{"formula": "(001)-oriented polar orthorhombic Hf₀.₅Zr₀.₅O₂ (space group Pca2_1) between short-circuited titanium-terminated TiN(111) electrodes", "case": "8 cation planes thick, ordered alloy, rock-salt TiN strained to fit the film, abrupt single-domain model, polarization counted from cubic fluorite, with Zr in place of all the outermost cations at its top interface, polarized away from the top interface", "xc": "r2SCAN+rVV10", "remark": "the same calculation in HSE06 missed its lab check; the film became distorted at an interface", "electron barrier (interface that the polarization points away from) [eV]": 0.98, "electron barrier (interface that the polarization points toward) [eV]": 0.39, "hole barrier (interface that the polarization points away from) [eV]": 3.60, "hole barrier (interface that the polarization points toward) [eV]": 4.19}